ZrMo2Nb2N5 (Imm2) by r2SCAN -> computed VBM–CBM gap 0.00 eV
W2SeTe3, nanosheet, uniaxial strain εyy = +0.75%, y in-plane and ⊥ shortest lattice vector by HSE06@PBE -> computed VBM–CBM gap 1.64 eV
PbGe7 (Pmm2) by PET-OMat-S (machine-learned potential) -> atomic volume 26.2 Å³/atom
β-Sn, -1.5% (001) biaxial strain by GFN1-xTB (tight binding) -> strain-induced change in total energy 8.559 meV/atom, mean in-plane stress σ∥ (positive = tensile) -4.402 GPa